* 3C-GaP, substitutional nickel on the gallium site (Ni_Ga), ground-state structure at each charge state q: DD-r2SCAN (remark: the spin is unsure; not checked against measurements) isotropic principal value of the elastic dipole (positive if it expands the crystal) (charge 0) -3.4 eV
* zinc-blende AlAs, substitutional iron on the aluminum site (Fe_Al), ground-state structure at each charge state q: r2SCAN (remark: not checked against measurements) isotropic principal value of the elastic dipole (positive if it expands the crystal) (charge 0) -0.4 eV
* zinc-blende CdTe (F-43m, no. 216), substitutional bismuth on the cadmium site (Bi_Cd), ground-state structure at each charge state q: r2SCAN (remark: not checked against measurements) isotropic principal value of the elastic dipole (positive if it expands the crystal) (charge +1, Fermi level at the valence band top) 6.0 eV
* BN (F-43m), Mg on B's site, in its lowest form at each charge: r2SCAN (remark: not checked against measurements) isotropic principal value of the elastic dipole (positive if it expands the crystal) (charge -1, Fermi level at the valence band top) 25.0 eV
* Ge-I, gallium on a lattice site neighboring nitrogen on a lattice site (Ga_Ge–N_Ge), ground-state structure at each charge state q: r2SCAN isotropic principal value of the elastic dipole (positive if it expands the crystal) (charge 0) -11.5 eV
* ZB GaAs, substitutional zinc on the gallium site (Zn_Ga), ground-state structure at each charge state q: r2SCAN isotropic principal value of the elastic dipole (positive if it expands the crystal) (charge -1, Fermi level at the valence band top) -0.6 eV
* cubic ZnTe (F-43m, no. 216), substitutional titanium on the zinc site (Ti_Zn), ground-state structure at each charge state q: HSE06 (remark: not checked against measurements) isotropic principal value of the elastic dipole (positive if it expands the crystal) (charge 0) 3.3 eV
* cubic BAs (F-43m, no. 216), substitutional vanadium on the boron site, ground-state structure at each charge state q: HSE06 (remark: not checked against measurements) isotropic principal value of the elastic dipole (positive if it expands the crystal) (charge 0) 16.3 eV